{"compound": "CrBO3", "space_group": "#167", "system": "(01-18) face, top layer O, then CrBO", "method": "r²SCAN+U", "surface energy per unit area [J/m^2]": 1.7}
{"compound": "LaCuOSe", "space_group": "#129", "system": "(100) face, top layer LaCuOSe, then LaCuOSe", "method": "r²SCAN", "surface energy per unit area [J/m^2]": 0.8}
{"compound": "BaAg2MnV2O8", "space_group": "#147", "system": "(10-10) face, top layer AgO (out of AgVO2), then VO (out of AgVO2) and O", "method": "r²SCAN+U", "surface energy per unit area [J/m^2]": 0.8}
{"compound": "K3NdV2O8", "space_group": "#11", "system": "(100) face, top layer a half-occupied layer of K, then O", "method": "r²SCAN", "surface energy per unit area [J/m^2]": 0.4}
{"compound": "YPd2B2C", "space_group": "#139", "system": "(001) face, top layer a half-occupied layer of Pd, then B", "method": "r²SCAN", "surface energy per unit area [J/m^2]": 1.9}
{"compound": "RbMgCl3", "space_group": "P63/mmc", "system": "(10-10) surface, ending in half a plane of Rb2Cl2 over 2 Cl", "method": "r²SCAN+rVV10", "surface energy per unit area [J/m^2]": 0.3}
{"compound": "Pb9O4Br10", "space_group": "#85", "system": "(110) face, top layer a half-occupied layer of PbBr, then Br", "method": "r²SCAN+rVV10", "surface energy per unit area [J/m^2]": 0.3}
{"compound": "triclinic RbNbO3", "system": "(001) face, top layer a half-occupied layer of Rb, then Rb and O", "method": "r²SCAN", "surface energy per unit area [J/m^2]": 0.3}